compound & functional & remark & result \\
\hline
In₀.₇₅Ga₀.₂₅As₀.₅P₀.₅/InGaAs (75% In) interface on InP(001) & HSE06 + spin-orbit coupling & - & electron barrier from the first layer into the second -0.241 eV; hole barrier from the first layer into the second -0.271 eV; calculated first layer's gap 0.960 eV; calculated second layer's gap 0.448 eV \\
Ca₀.₅Pb₀.₅ZrO₃/PbSnO₃ interface on Ba₀.₅Pb₀.₅HfO₃(001) & a dielectric-dependent hybrid + spin-orbit coupling & this method failed a lab check: barrier for electrons & electron barrier from the first layer into the second -1.85 eV \\
InGaAs (43.75% In)/AlGaAs (56.25% Al) interface on In₀.₂₅Al₀.₇₅As(001) & HSE06 + spin-orbit coupling & - & electron barrier from the first layer into the second 0.717 eV; hole barrier from the first layer into the second 0.311 eV; calculated first layer's gap 0.743 eV; calculated second layer's gap 1.77 eV \\
InAs/InAs0.1875P0.8125 on InAs(001) & HSE06 + spin-orbit coupling & - & electron barrier from the first layer into the second 0.372 eV; hole barrier from the first layer into the second 0.189 eV; calculated first layer's gap 0.300 eV; calculated second layer's gap 0.860 eV \\
InGaSb (43.75% In)/AlSb interface on GaSb(001) & HSE06 + spin-orbit coupling & - & electron barrier from the first layer into the second 0.556 eV; hole barrier from the first layer into the second 0.574 eV; calculated first layer's gap 0.326 eV; calculated second layer's gap 1.46 eV \\
InGaAs (37.5% In)/In₀.₅Al₀.₄₃₇₅Ga₀.₀₆₂₅As interface on In₀.₃₇₅Al₀.₆₂₅As(001) & HSE06 + spin-orbit coupling & - & electron barrier from the first layer into the second 0.394 eV; hole barrier from the first layer into the second 0.221 eV; calculated first layer's gap 0.726 eV; calculated second layer's gap 1.34 eV \\
MgSSe (68.75% Se)/CdMgS (50% Cd) interface on InP(001) & HSE06 + spin-orbit coupling & - & electron barrier from the first layer into the second -0.678 eV; hole barrier from the first layer into the second 0.0443 eV; calculated first layer's gap 3.65 eV; calculated second layer's gap 3.02 eV \\
GaAs/ZnSSe (93.75% Se) interface on GaAs(110) & HSE06 + spin-orbit coupling & this method failed a lab check: barrier for electrons & electron barrier from the first layer into the second 0.0542 eV \\